rVV10 predicts that a neutral Te vacancy (site 1 of 3) in W3MoS5Te3 (P3m1) (36-atom cell, from the pure elements) has a defect formation energy of 1.3 eV.

GGA-PBEsol predicts that a neutral Rh-on-Ga antisite defect (RhGa) in intermetallic La3Rh4Ga2 (C2/m) (supercell of 27 atoms) has a density of states within about 0.4 eV of the Fermi level of 0.640 states/eV per atom.

HISS predicts that the (11-20) surface plane of Rb2LiRhH6 (rubidium lithium rhodium hydride) (P-3m1) (5.9 Å thick film) has an electron affinity of 1.2 eV.

r²SCAN gives a neutral Zn vacancy in a sheet of CdZn2Se3 (36-atom cell) a work function of 6.4 eV.

HISS gives the intermetallic CrNi2(001) surface (I4/mmm) (21.3 Å thick film) a computed band gap of 0.0 eV.

r²SCAN+SOC gives a neutral vacancy on the Nb sublattice (VNb) (next to 1 Al and 13 Nb) in intermetallic Nb8Al (Fmmm) (supercell of 36 atoms) a density of states within about 0.4 eV of the Fermi level of 1.032 states/eV per atom.

SevenNet-l3i5 (machine-learned potential) gives intermetallic W2Mo8AlNi (P-1) an energy of formation of 0.0 eV per atom.

MACE-MPA-0 (machine-learned potential) gives a neutral vacancy on the Se sublattice (VSe) (site 1 of 4) in Mn3Se4Te2 (P3m1) (36-atom host supercell, chemical potentials taken from the elemental phases) (remark: doubtful: it includes the strain energy of another functional's geometry) a defect formation energy of 1.2 eV.

HSE gives substitutional S on the Sb site (SSb) in Al3InP2Sb2 (Cmm2) (x_S = 25%) a computed gap between filled and empty levels of 0.000 eV.

r²SCAN predicts that a neutral vacancy on the Mg sublattice (VMg) (next to 5 Al, 5 Mg and 2 Sr) in intermetallic SrMg7Al5 (Cm) (supercell of 26 atoms) has a density of states within about 0.4 eV of the Fermi level of 0.386 states/eV per atom.

MACE-MPA-0 (machine-learned potential) gives C substituting for N (next to 2 Ga and 2 In) in InGa4N5 (Imm2) (1 in 15) a substitution energy of 2.3 eV.

GGA-PBEsol predicts that the intermetallic VAu3(0001) surface (P63/mmc) (4.6 Å thick film) (remark: not the ground state) has a density of states within about 0.2 eV of the Fermi level of 1.216 states/eV per atom, a spin polarisation near the Fermi level of 68.43 % and a largest spin moment on one atom of 2.283 μB.

AM05 predicts that SrPtZn (Pnma) has an energy of formation of -0.6 eV per atom.

HSE gives intermetallic Nb8Ni3Pt (C2/m) a density of states within about 0.4 eV of the Fermi level of 0.626 states/eV per atom and an energy of mixing from Nb2Pt and Nb2Ni in the Fmmm structure of -3.465 meV/atom.

GGA-PBEsol predicts that the tetragonal yttrium niobate(101) surface (14.0 Å thick film) has an ionization potential of 5.5 eV.

HSE gives intermetallic Sc4MoAl3 (I4/mmm) (remark: doubtful: the average over energy may be far from the value at the Fermi level itself, and can even change the other way) a density of states within about 0.4 eV of the Fermi level of 0.391 states/eV per atom.

BEEF-vdW predicts that intermetallic Ba2RhNi (R3m) has a net moment of 0.2 μB per atom.

HSE gives rhombohedral lanthanum aluminate a computed widest gap near the Fermi level of 5.460 eV and a computed gap between filled and empty levels of 5.460 eV. When it is measured, the band gap is 5.6 eV (perovskite).

HSE predicts that Ni3La4CO7 (Cmme) (close dopant pair) has a density of states within about 0.4 eV of the Fermi level of 0.056 states/eV per atom, a spin polarisation near the Fermi level of 41.44 %, a net spin moment of the cell of 8 μB and a largest spin moment on one atom of 1.067 μB.

HISS predicts that a neutral Se-on-Pb antisite defect (SePb) in La5Pb3Se (lanthanum lead selenide) (P63/mcm) (supercell of 36 atoms) has a density of states within about 0.4 eV of the Fermi level of 0.574 states/eV per atom.

HSE gives a neutral O interstitial (O_i) in CaTa2O6 (calcium metatantalate) (C2/m) (36-atom host supercell, chemical potentials taken from the elemental phases) (remark: doubtful: it includes the strain energy of another functional's geometry) a defect formation energy of 1.1 eV.

HSE gives substitutional Yb on the Ca site (YbCa) in ordered Sr0.5Ca0.5O2 (C2) (on 1 of 9 sublattice sites) a computed widest gap near the Fermi level of 2.265 eV and a computed gap between filled and empty levels of 2.265 eV.

r²SCAN gives the (101) surface plane of U2BiN2 (uranium bismuth nitride) (I4/mmm) (7.4 Å thick film) a net moment of 0.7 μB per atom.

optB86b-vdW predicts that substitutional Cu on the Zn site (CuZn) (site 1 of 2) in beta-zinc diphosphide (P21/c) (on 1 of 8 sublattice sites) (remark: doubtful: it includes the strain energy of another functional's geometry) has a substitution energy of 0.3 eV.